Simulation summary

- rhombohedral Ni2O6SnZr [R3, no. 146]: HISS (remark: not the ground state) calculated maximum bandgap in the neighbourhood of the Fermi energy 5.359 eV, calculated E_LUMO − E_HOMO 5.359 eV, maximum site-projected spin moment 1.767 Bohr magnetons
- monoclinic Ca5CoO6 [C2/m, no. 12]: GW (G₀W₀@r2SCAN) calculated maximum bandgap in the neighbourhood of the Fermi energy 3.824 eV, calculated E_LUMO − E_HOMO 3.824 eV